Simulation summary

(100) ZrTaSi surface (space group P4/nmm, No. 129), 3.8 Å thick film / HISS / density of states within about 0.2 eV of the Fermi energy: 0.594 states/eV per atom
BaGa2Al4, (110)-oriented film, thickness: approx. 9 Å, indexing: ordered cell, substitution: Ge for outermost Ga / optB88-vdW (remark: doubtful) / density of states within about 0.2 eV of the Fermi energy: 0.259 states/eV per atom
(11-20) Ge3Si6C surface (space group R3m, No. 160), 5.6 Å thick film / HSE06 hybrid DFT (remark: doubtful: the cells may differ in a second way, such as a distortion that only some of them made, so their differences needn't come from the stated change) / density of states within about 0.2 eV of the Fermi energy: 0.200 states/eV per atom
(110) PdAl4Si surface (space group I4_1/amd, No. 141), 4.2 Å thick film / HSE06 hybrid DFT / density of states within about 0.2 eV of the Fermi energy: 0.350 states/eV per atom
AgFeO2 (space group C2/c) / r2SCAN meta-GGA / density of states within about 0.2 eV of the Fermi energy: 0.219 states/eV per atom / spin polarization near E_F: 41.81 % / largest atomic spin magnetic moment: 4.058 μ_B
Sr2NiCuP2 (space group P-6m2), (11-20) surface, 7.9 Å film / AM05 / density of states within about 0.2 eV of the Fermi energy: 0.621 states/eV per atom
HgIrCl6 (space group C2, No. 5), ultrathin sheet, 2L / vdW-DF-cx (remark: doubtful: the average over energy may be far from the value at the Fermi level itself, and can even change the other way) / density of states within about 0.2 eV of the Fermi energy: 0.921 states/eV per atom
(110) FePt4Pd4 surface (space group I4/mmm, No. 139), 5.8 Å thick film / HSE06 hybrid DFT / density of states within about 0.2 eV of the Fermi energy: 0.512 states/eV per atom / spin polarization near E_F: -36.30 % / largest atomic spin magnetic moment: 3.823 μ_B
(101) Fe2Pt5Ni3 surface (space group P4/mmm, No. 123), 10.6 Å thick film / r2SCAN meta-GGA / density of states within about 0.2 eV of the Fermi energy: 0.715 states/eV per atom / spin polarization near E_F: -50.11 % / largest atomic spin magnetic moment: 3.412 μ_B
(110) CaMgLa2 surface (space group P4mm, No. 99), 10.4 Å thick film / DFT (PBEsol) / density of states within about 0.2 eV of the Fermi energy: 1.314 states/eV per atom
Zr2TiCu (space group P4/mmm, No. 123) / r2SCAN meta-GGA / density of states within about 0.2 eV of the Fermi energy: 0.739 states/eV per atom / average Fermi velocity: 2.881 10⁵ m/s
(0001) Pt3Te2 surface (space group R32, No. 155), 10.6 Å thick film / HSE06 hybrid DFT / density of states within about 0.2 eV of the Fermi energy: 0.365 states/eV per atom
(110) Hf4C3N surface (space group P4/mmm, No. 123), 4.6 Å thick film / r2SCAN meta-GGA / density of states within about 0.2 eV of the Fermi energy: 0.241 states/eV per atom
MgSc3Pd2, (110)-oriented film, ~12 Å thick, outermost Mg replaced by Cd / DFT (PBEsol) / density of states within about 0.2 eV of the Fermi energy: 0.900 states/eV per atom
VNi2Ge, (010)-oriented film, thickness: approx. 8 Å, indexing: ordered cell, substitution: Pt for outermost Ni / rev-vdW-DF2 / density of states within about 0.2 eV of the Fermi energy: 0.742 states/eV per atom
(11-20) InSnSb surface (space group P6_3mc, No. 186), 6.4 Å thick film / DFT (PBEsol) / density of states within about 0.2 eV of the Fermi energy: 0.166 states/eV per atom
YAuBi2 (space group P4/nmm, No. 129) / r2SCAN meta-GGA / density of states within about 0.2 eV of the Fermi energy: 0.377 states/eV per atom
TaVSi (space group Pnma), (001) surface, 7.8 Å film / DFT (PBEsol) / density of states within about 0.2 eV of the Fermi energy: 0.659 states/eV per atom
SrPd2Sb (space group Pnma), (001) surface, 9.5 Å film / DFT (PBEsol) / density of states within about 0.2 eV of the Fermi energy: 0.474 states/eV per atom
(100) NiSbAs surface (space group Pmn2_1, No. 31), 9.3 Å thick film / DFT-LDA / density of states within about 0.2 eV of the Fermi energy: 0.462 states/eV per atom
YScCu, (110) film, about 12 Å thick (on the ordered crystal's own axes), with Ag for the outermost Cu / DFT (PBEsol) / density of states within about 0.2 eV of the Fermi energy: 1.394 states/eV per atom
(001) FeAs4 surface (space group C2/m, No. 12), 9.3 Å thick film / optPBE-vdW / density of states within about 0.2 eV of the Fermi energy: 0.645 states/eV per atom
Au3Ag4In2 (space group C2/m, No. 12) / DFT-LDA / density of states within about 0.2 eV of the Fermi energy: 0.299 states/eV per atom
Ti3IrRh2 (space group P4/mmm), (110) surface, 8.2 Å film / r2SCAN meta-GGA / density of states within about 0.2 eV of the Fermi energy: 0.726 states/eV per atom